Simulation summary

CrGa [R-3m] by DFT (PBEsol) → formation energy 0.02 eV/atom
V3MoAl2C2 [P63/mmc] by r2SCAN meta-GGA → formation energy -0.49 eV/atom
Li2IrTeSe5 [P-1] by r2SCAN meta-GGA → formation energy -0.58 eV/atom
SrZn2MoN4 [I-42m] by r2SCAN meta-GGA → formation energy -0.57 eV/atom
FePd2Al3 [P4/mmm] by r2SCAN meta-GGA → formation energy -0.67 eV/atom
Ni3In2Bi5 [P2/m] by r²SCAN+rVV10 → formation energy -0.06 eV/atom
Sc4Se5 [C2/c] by r²SCAN+rVV10 → formation energy -1.96 eV/atom
ZrMoO4 [P21/c] by r2SCAN meta-GGA → formation energy -2.79 eV/atom
SbI2Cl7 [P-1] by optB86b-vdW → formation energy -0.57 eV/atom
CTeO5 [C2/c] by r²SCAN+rVV10 → formation energy -0.96 eV/atom
Mg2MnSnO6 [P-1] by r²SCAN+U+rVV10 → formation energy -2.38 eV/atom
PtC [P21/m] by r²SCAN+rVV10 → formation energy 0.08 eV/atom
Ba3Mo2As4 [F-43m] by r2SCAN meta-GGA → formation energy -0.83 eV/atom
Cs2SrCdI6 [P21/c] by r²SCAN+rVV10 → formation energy -1.51 eV/atom
Ba7Cu3Nb4O21 [R3] by r2SCAN meta-GGA → formation energy -2.68 eV/atom
Ca3MoO5 [C2/c] by r2SCAN meta-GGA → formation energy -2.80 eV/atom
Fe6H [C2/m] by r2SCAN meta-GGA → formation energy 0.02 eV/atom
TiSiB [Pmmm] by r2SCAN meta-GGA → formation energy -0.70 eV/atom
Ba3GaTiN4 [C2/c] by r2SCAN meta-GGA → formation energy -1.05 eV/atom
CeTm2O4 [Pnma] by r²SCAN+U → formation energy -3.74 eV/atom
Pt3S2 [R32] by r²SCAN+rVV10 → formation energy -0.04 eV/atom
Na4Nd3Bi3O10 [P-1], no spin by r²SCAN+rVV10 → formation energy -2.21 eV/atom
Cu6B12O25 [C2] by r²SCAN+U → formation energy -2.08 eV/atom
GeRuO3 [Pmn21] by r2SCAN meta-GGA → formation energy -1.35 eV/atom